Calculated properties

SrZnNF (#129) / DFT (PBE) / formation energy: -1.52 eV per atom
HfSi$_2$C$_3$ (#186) / r2SCAN meta-GGA (remark: doubtful) / formation energy: -0.20 eV per atom
ScTlSeS (#11), 2 + 2 superlattice / PET-OMat-S (machine-learned potential) / formation energy: -1.32 eV per atom
vacancy-ordered double perovskite cesium hexabromostannate(IV) / PET-MAD-S 1.6 (machine-learned potential) / formation energy: -1.58 eV per atom
HfZrCN (P3m1), 1 + 1 superlattice / DFT (PBE) / formation energy: -1.22 eV per atom
Al2SbAs (Pmn21), 2 + 2 superlattice / DFT (PBE) / formation energy: -0.30 eV per atom
SnSTe, sheet / rev-vdW-DF2 / formation energy: -0.13 eV per atom
tantalum(III) nitride (#109) / DFT-LDA (remark: doubtful: it includes the strain energy of another functional's geometry) / formation energy: -1.76 eV per atom; vs experiment: TaN (hexagonal): formation enthalpy -251 kJ/mol (298 K)
TiWSeS (P3m1) / r2SCAN meta-GGA / formation energy: -0.54 eV per atom
Ag$_2$Cu$_2$NiPdSn$_2$ (#6), 1 + 1 superlattice / r2SCAN meta-GGA (remark: doubtful: it includes the strain energy of another functional's geometry) / formation energy: -0.01 eV per atom
Sc$_2$InN$_3$ (#71) / PET-OMat-S (machine-learned potential) / formation energy: -1.19 eV per atom
Ca2SrMgSi2 (Pmc21), 1 + 1 superlattice / DFT (PBE) / formation energy: -0.37 eV per atom